Computed values

## Cr2WO6 (space group Pbcn)
r2SCAN+U+rVV10 results
remark: with a line 83% as strong at 562 cm⁻¹
frequency of the strongest infrared line: 646 cm⁻¹

## cryolite-type sodium hexafluorochromate(III)
r2SCAN+U results
frequency of the strongest infrared line: 516 cm⁻¹
strength of the strongest infrared line: 410 km/mol per formula unit
strength per volume of all the infrared lines: 16.55 km/mol per Å³
share of the strongest infrared line in the strength of all: 20 %
highest vibration at Γ, without the longitudinal shift: 560 cm⁻¹